Crystal & Symmetry & Method & V/N [A^3/atom] \\
\hline
tetragonal Sr-Ir-Zn compound SrIr$_{4}$Zn$_{8}$ & I4/mmm & r2SCAN & 16 \\